Computed values

| compound | space group | functional | E_form [eV atom⁻¹] |
|---|---|---|---|
| HfTi2N3 | P-3m1, #164 | SevenNet-l3i5 (machine-learned potential) | -1.76 |